DFT results

[DFT (PBEsol)] Ba2La2CuAgO8 (space group Amm2): formation energy per atom = -2.20 eV/atom